DFT results

Compound  Space group  System  Functional  Remark  Ionization potential [eV]
Sn₂S₃Se  Pm  2D sheet, 1 layer  HSE06@PBE  doubtful  6.9
1T-HfS₂  -  2D sheet, 1 layer  HSE06@PBE  -  6.9